Computed values

Crystal; System; Method; Remark; Bond length W-H [Å]; Shortest bond length W-W [Å]; Longest bond length W-W [Å]
clean W(110); "surface W atom (bonded to H and 10 W; level with the adsorbate-free surface's top heavy atom; one of 2 alike) beside the adsorbed product of the step NMe2* → MeN=CH2* + H* (earlier: NMe2 is adsorbed alone), coverage 0.88 per nm²"; r²SCAN+rVV10; the product may have lower forms; 1.91; 2.68; 3.17